DFT results

With r²SCAN, we obtain for monoclinic vanadyl arsenate [Cc] a bulk modulus of 52 GPa.

Calculations on monoclinic AgGaMg4 [C2/m] with r²SCAN yield a bulk modulus of 51 GPa.